DFT results

Compound, Space group, Case, Functional, Ionisation energy [eV]
VBiCa₂O₆, "Cmc2₁, orthorhombic", "(010) surface plane, a half layer of O termination above VO, from the bulk band edges", r²SCAN, 6.92